Calculated properties

Calculations on the reaction CCH2OH* → CCHOH* + H* on Ru(0001) with rev-vdW-DF2 (remark: not checked against measurements) yield a ΔE of reaction with adsorbates at infinite separation of -0.45 eV.

Calculations on the loss of one H atom from adsorbed NH2N to the Mo(110) surface, leaving NHN* and H* with RPBE//rev-vdW-DF2 (remark: not checked against measurements) yield a ΔE of reaction with adsorbates at infinite separation of -0.52 eV.

With rev-vdW-DF2, we obtain for the reaction Ti(CH3CH(CH3)O)3(NH2)* → Ti(CH3CH(CH3)O)3* + NH2* on N/Ti-terminated TiN(100) (remark: this method puts whole depositions too far uphill) a ΔE of reaction with adsorbates at infinite separation of 1.58 eV.

Calculations on the reaction HiPr-amd* → iPr-amd* + H* on Ni-terminated δ-Ni2Si(100) (axes b < a < c) (HiPr-amd: N,N'-diisopropylacetamidine, iPr-amd: N,N'-diisopropylacetamidinate) with RPBE//rev-vdW-DF2 (remark: not checked against measurements) yield a ΔE of reaction with adsorbates at infinite separation of 0.19 eV.

Calculations on the loss of one H atom from adsorbed (CH3)2NNH2 to the Rh(111) surface, leaving CH3N(CH2)NH2* and H* with rev-vdW-DF2 (remark: not checked against measurements) yield a ΔE of reaction with adsorbates at infinite separation of -0.27 eV.

Calculations on the dissociation of adsorbed CH3CHCHC(CH3)O into adsorbed CH3CCHC(CH3)O and H on the Al/Ir-terminated IrAl(110) surface with RPBE//rev-vdW-DF2 (remark: not checked against measurements) yield a ΔE of reaction with adsorbates at infinite separation of -0.14 eV.

With r²SCAN+rVV10, we obtain for the etch step *IrF + *F → IrF2(g) (the Ir is an adatom, and takes F from the terrace) on Ir(111) with 1.0 F/nm² on the terrace (lateral cell area of 1.02 nm²) (remark: not checked against measurements) a reaction energy with the products still adsorbed of 0.38 eV.

Calculations on the reaction [C2H3O2]* + Mo(C6H6)2 → [C2H3O2]Mo(C6H6)* + C6H6 at a full inhibitor layer of acetic acid (bound by AcOH + OH* → C2H3O2* + H2O; 3.4 per nm²), less one molecule per cell, on amorphous SiO2 surface bearing 4.1 OH groups per nm² (lateral cell area: 1.45 nm²) with rev-vdW-DF2//r²SCAN+rVV10 (remark: not checked against measurements; a structure isn't fully relaxed; one patch of a glass that a learned potential made; the slab has a lower form) yield a net reaction energy with reactants and products at infinite separation of 1.17 eV.

With RPBE//r²SCAN+rVV10, we obtain for the etch step (*Si)SiF3 + HCl(g) → *SiH + SiClF3(g) (HCl breaking the last Si-Si back bond; once the site has reacted with 2 HF) on Si(111) with one H on each top Si atom (lateral cell area of 1.15 nm²) (remark: not checked against measurements; other bonds change too) an E(adsorbed products) − E(separated reactants) of -0.69 eV.

Calculations on the reaction Si-CH3 + H2 → Si-H + CH4 of one molecule with one Si-CH3 bond in Si27C18O45H54 supercell representing low-k OSG (SiCOH) with 2 terminal methyls per 3 Si (attack on Si bonded to 3 O and 1 C, cleaving one typical 1.83 Å bond to C that carries 3 H and 1 Si, at 109°, 110° and 113° to that bond) with r²SCAN on r²SCAN+rVV10 geometries (remark: the same calculation in r2SCAN+rVV10 missed its lab check on reaction energies; the glass is a bond-switching model) yield an overall reaction energy from the separated molecule and glass to the reacted glass and gaseous by-product (negative if exothermic) of -0.16 eV.

Calculations on the reaction CH3O3S* → CH3O2S* + O* at a full inhibitor layer of methanesulfonic acid (bound by MeSO3H → CH3SO3* + ½ H2; 6.1 per nm²) on clean W(110) (lateral cell area: 1.48 nm²) with rev-vdW-DF2//r²SCAN+rVV10 (remark: r2SCAN+rVV10 missed its lab check on layers' densities and losses; the products may lie far above their lowest places) yield a reaction energy to the adsorbed products of -1.01 eV.

Calculations on the reaction CHNH* → CNH* + H* on Ru/Si-terminated CsCl-type RuSi(110) with r²SCAN+rVV10//rev-vdW-DF2 (remark: not checked against measurements) yield a ΔE of reaction with adsorbates at infinite separation of 0.11 eV.